{"formula": "Al7InP8", "sg": "P-3m1", "xc": "HSE", "remark": "doubtful: it includes the strain energy of another functional's geometry", "enthalpy of mixing ΔH_mix from the P63/mmc end members AlP and InP [meV atom⁻¹]": 33.68}